Calculated properties

Rb$_{8}$AuI$_{4}$Br$_{3}$ in R-3m by r2SCAN+rVV10 => V$_{zz}$(Br) -1.34 ×10²¹ V/m², bromine electric field gradient (EFG) asymmetry parameter 0.02, abs(C$_{Q}$) for Br 10.0 MHz, highest NQR transition frequency for Br 5.01 MHz
CsP$_{2}$IO$_{8}$ in C2/m by r2SCAN meta-GGA => V$_{zz}$(I) -14.2 ×10²¹ V/m², iodine electric field gradient (EFG) asymmetry parameter 0.13, abs(C$_{Q}$) for I 236 MHz, highest NQR transition frequency for I 70.6 MHz
TaNbV2Ni2 in Amm2 by r2SCAN meta-GGA => V$_{zz}$(Ta) -8.48 ×10²¹ V/m², tantalum electric field gradient (EFG) asymmetry parameter 0.38, abs(C$_{Q}$) for Ta 650 MHz, highest NQR transition frequency for Ta 137 MHz, V$_{zz}$(Nb) -0.80 ×10²¹ V/m², niobium electric field gradient (EFG) asymmetry parameter 0.76
YNi2Al3 in Cmcm by r2SCAN meta-GGA => V$_{zz}$(Y) -4.58 ×10²¹ V/m², yttrium electric field gradient (EFG) asymmetry parameter 0.31, V$_{zz}$(Ni) -2.13 ×10²¹ V/m², nickel electric field gradient (EFG) asymmetry parameter 0.31, abs(C$_{Q}$) for Ni 8.33 MHz, highest NQR transition frequency for Ni 4.23 MHz
La3SbP2 in Immm by r2SCAN+rVV10 => V$_{zz}$(Sb) -2.16 ×10²¹ V/m², antimony electric field gradient (EFG) asymmetry parameter 0.66, abs(C$_{Q}$) for Sb 28.3 MHz, highest NQR transition frequency for Sb 7.92 MHz, V$_{zz}$(P) 0.90 ×10²¹ V/m², phosphorus electric field gradient (EFG) asymmetry parameter 0.10
barium calcium copper fluoride (BaCaCuF$_{6}$) in Imma by r2SCAN+U => V$_{zz}$(Ba) -10.8 ×10²¹ V/m², barium electric field gradient (EFG) asymmetry parameter 0.86, abs(C$_{Q}$) for Ba 61.5 MHz, highest NQR transition frequency for Ba 34.4 MHz, V$_{zz}$(Ca) -3.43 ×10²¹ V/m², calcium electric field gradient (EFG) asymmetry parameter 0.94
Nb14RhPt in Cmmm by r2SCAN meta-GGA => V$_{zz}$(Rh) 9.65 ×10²¹ V/m², rhodium electric field gradient (EFG) asymmetry parameter 0.46
gadolinium ytterbium silver sulfide (GdYbAgS$_{3}$) in C2/m by r2SCAN meta-GGA => V$_{zz}$(Ag) -7.04 ×10²¹ V/m², silver electric field gradient (EFG) asymmetry parameter 0.11, V$_{zz}$(Gd) -2.67 ×10²¹ V/m², gadolinium electric field gradient (EFG) asymmetry parameter 0.56, abs(C$_{Q}$) for Gd 82.1 MHz, highest NQR transition frequency for Gd 43.1 MHz
TaPdTe2 in P21/c by r2SCAN+rVV10 => V$_{zz}$(Pd) 5.68 ×10²¹ V/m², palladium electric field gradient (EFG) asymmetry parameter 0.38, abs(C$_{Q}$) for Pd 90.6 MHz, highest NQR transition frequency for Pd 26.5 MHz, V$_{zz}$(Ta) 12.7 ×10²¹ V/m², tantalum electric field gradient (EFG) asymmetry parameter 0.57
barium zinc beryllium fluoride (BaZnBe$_{2}$F$_{8}$) in C2/m by r2SCAN meta-GGA => V$_{zz}$(Ba) -15.0 ×10²¹ V/m², barium electric field gradient (EFG) asymmetry parameter 0.23, abs(C$_{Q}$) for Ba 85.5 MHz, highest NQR transition frequency for Ba 43.1 MHz, V$_{zz}$(Zn) -4.65 ×10²¹ V/m², zinc electric field gradient (EFG) asymmetry parameter 0.38
Mn2RhAuN in P4/mmm by r2SCAN meta-GGA => V$_{zz}$(N) 2.51 ×10²¹ V/m², nitrogen electric field gradient (EFG) asymmetry parameter 0.00, abs(C$_{Q}$) for N 1.24 MHz, highest NQR transition frequency for N 0.932 MHz
RbUO3F in P21/m by r2SCAN meta-GGA => V$_{zz}$(Rb) -4.29 ×10²¹ V/m², rubidium electric field gradient (EFG) asymmetry parameter 0.20, abs(C$_{Q}$) for Rb 13.9 MHz, highest NQR transition frequency for Rb 6.97 MHz, V$_{zz}$(U) 57.9 ×10²¹ V/m², uranium electric field gradient (EFG) asymmetry parameter 0.01
thallium copper cadmium chloride (Tl$_{2}$CuCdCl$_{6}$) in I4/m by r2SCAN+U+rVV10 => V$_{zz}$(Tl) -3.18 ×10²¹ V/m², thallium electric field gradient (EFG) asymmetry parameter 0.01, V$_{zz}$(Cu) -14.0 ×10²¹ V/m², copper electric field gradient (EFG) asymmetry parameter 0.00, abs(C$_{Q}$) for Cu 74.4 MHz, highest NQR transition frequency for Cu 37.2 MHz
calcium aluminum nitride (Ca$_{3}$AlN) in Pm-3m by r2SCAN meta-GGA => V$_{zz}$(Ca) -8.40 ×10²¹ V/m², calcium electric field gradient (EFG) asymmetry parameter 0.00, abs(C$_{Q}$) for Ca 8.29 MHz, highest NQR transition frequency for Ca 1.78 MHz, V$_{zz}$(Al) 0.00 ×10²¹ V/m², V$_{zz}$(N) 0.00 ×10²¹ V/m²
molybdenum nickel boride (MoNiB$_{2}$) in P2$_{1}$/m by r2SCAN meta-GGA => V$_{zz}$(Mo) 6.39 ×10²¹ V/m², molybdenum electric field gradient (EFG) asymmetry parameter 0.85, abs(C$_{Q}$) for Mo 3.40 MHz, highest NQR transition frequency for Mo 0.921 MHz, V$_{zz}$(Ni) 1.23 ×10²¹ V/m², nickel electric field gradient (EFG) asymmetry parameter 0.73
lithium copper zirconium selenide (Li$_{2}$Cu$_{2}$ZrSe$_{4}$) in C2/m by r2SCAN meta-GGA => V$_{zz}$(Li) 0.109 ×10²¹ V/m², lithium electric field gradient (EFG) asymmetry parameter 0.07, abs(C$_{Q}$) for Li 0.105 MHz, highest NQR transition frequency for Li 0.053 MHz, V$_{zz}$(Cu) 1.06 ×10²¹ V/m², copper electric field gradient (EFG) asymmetry parameter 0.16
LiUO3 in R3c by r2SCAN+U => V$_{zz}$(Li) 0.26 ×10²¹ V/m², lithium electric field gradient (EFG) asymmetry parameter 0.00, abs(C$_{Q}$) for Li 0.252 MHz, highest NQR transition frequency for Li 0.126 MHz, V$_{zz}$(O) 1.51 ×10²¹ V/m², oxygen electric field gradient (EFG) asymmetry parameter 0.47
barium yttrium chromium oxide (Ba$_{2}$YCrO$_{6}$) in Fm-3m by r2SCAN+U => V$_{zz}$(Cr) -9.93 ×10²¹ V/m², chromium electric field gradient (EFG) asymmetry parameter 0.00, abs(C$_{Q}$) for Cr 36.0 MHz, highest NQR transition frequency for Cr 18.0 MHz, V$_{zz}$(O) 3.18 ×10²¹ V/m², oxygen electric field gradient (EFG) asymmetry parameter 0.74
palladium silver telluride (Pd$_{5}$AgTe) in P4/mmm by r2SCAN meta-GGA => V$_{zz}$(Ag) 0.66 ×10²¹ V/m², silver electric field gradient (EFG) asymmetry parameter 0.00
AgSnTeO6 in C2/c by r2SCAN meta-GGA => V$_{zz}$(Ag) -12.1 ×10²¹ V/m², silver electric field gradient (EFG) asymmetry parameter 0.32, V$_{zz}$(Sn) 10.2 ×10²¹ V/m², tin electric field gradient (EFG) asymmetry parameter 0.85, V$_{zz}$(Te) 7.25 ×10²¹ V/m², tellurium electric field gradient (EFG) asymmetry parameter 0.19
C$_{11}$H$_{12}$ClF$_{3}$N$_{2}$O$_{2}$RuS in P-1 by r2SCAN+rVV10 => V$_{zz}$(Ru) 9.04 ×10²¹ V/m², ruthenium electric field gradient (EFG) asymmetry parameter 0.15, abs(C$_{Q}$) for Ru 101 MHz, highest NQR transition frequency for Ru 30.0 MHz, V$_{zz}$(S) 2.43 ×10²¹ V/m², sulfur electric field gradient (EFG) asymmetry parameter 0.69
NbF4 in I4/mmm by r2SCAN+rVV10 => V$_{zz}$(Nb) -6.08 ×10²¹ V/m², niobium electric field gradient (EFG) asymmetry parameter 0.00, abs(C$_{Q}$) for Nb 47.1 MHz, highest NQR transition frequency for Nb 7.85 MHz
lithium ruthenium hydride (Li$_{3}$RuH$_{7}$) in P4$_{2}$/mnm by r2SCAN meta-GGA => V$_{zz}$(Ru) -8.87 ×10²¹ V/m², ruthenium electric field gradient (EFG) asymmetry parameter 0.12, abs(C$_{Q}$) for Ru 98.7 MHz, highest NQR transition frequency for Ru 29.5 MHz
lanthanum rhodium telluride (La$_{2}$RhTe) in R-3m by r2SCAN+rVV10 => V$_{zz}$(Te) 6.57 ×10²¹ V/m², tellurium electric field gradient (EFG) asymmetry parameter 0.00